PET-OMAD-S (machine-learned potential) run on ordered W0.5Mo0.5O2(010) slab (Cmmm, orthorhombic), thickness t = 3.5 Å finished: surface formation energy = 1.42 J/m2
DFT (PBEsol) run on TiSnS4(110) slab (Imma, orthorhombic), thickness t = 10.0 Å finished: surface formation energy = 0.33 J/m2